Calculated properties

r2SCAN+rVV10 run on monoclinic Sn₅MgN₄ (No. 10) finished: mass per unit volume = 6.44 g/cc, formation energy ΔEcp relative to the most competing phases = 135 meV per atom, E_coh per atom = 3.93 eV per atom, density of states at the Fermi energy = 0.33 per eV per atom
DFT (r2SCAN) run on LaSc2Ge3 (P21) finished: mass per unit volume = 5.62 g/cc, formation energy ΔEcp relative to the most competing phases = 79 meV per atom, E_coh per atom = 4.78 eV per atom, density of states at the Fermi energy = 0.61 per eV per atom
DFT (r2SCAN) run on tetragonal Sc₃Si₂ (No. 127) finished: mass per unit volume = 3.27 g/cc, E_coh per atom = 5.05 eV per atom, density of states at the Fermi energy = 0.751 per eV per atom
r2SCAN+U run on CuPdO2 (I41/amd) finished: mass per unit volume = 7.18 g/cc